formula	symmetry	method	energy of formation [eV/atom]
B1 Ta1 W1	P4/mbm	BLYP	-0.38
Co2Pt2CuRu2	Pm	DFT-PBEsol	0.17
Au1 P1 Se2	Pm	r2SCAN+D3(BJ)	-0.04
In1 Sc2 Se1	R-3m	DFT-PBEsol	-1.05